Calculated properties

| Formula | Symmetry | Theory | Result |
|---|---|---|---|
| SrCaMgP2 | P3m1 | r2SCANh | heat of formation -1.23 eV/atom |
| Co(OH)2 | P-3m1 | r²SCAN | maximum on-site magnetic moment 2.60 Bohr magnetons; magnetization 0.00 T |
| NaCrGe2S6 | C2/c | GGA-PBE | maximum on-site magnetic moment 2.66 Bohr magnetons; magnetization 0.00 T; energy gain of the FM state over the most stable alternative spin configuration -1 meV per magnetic atom |
| Y3Tl | Pm-3m | r²SCAN | atomic volume 28.9 Å³/atom |
| sodium cadmium sulfide Na2CdS2 | Pbcn | r2SCAN+rVV10 | calculated bandgap 2.32 eV |
| TlBCl4 | P-42_1c | HSE06 | calculated bandgap 5.80 eV |
| Li-Ni-Ga compound LiNi2Ga | Fm-3m | GGA-PBE | theoretical density 6.96 g cm⁻³; energy above the convex hull of competing phases -43 meV atom⁻¹; cohesive energy (E_coh) 3.77 eV/atom; electronic DOS g(E_F) 0.70 per eV per atom |
| barium zirconium vanadium oxide BaZrV2O8 | P-3m1 | r²SCAN | net magnetic moment μ 0.00 μB per atom |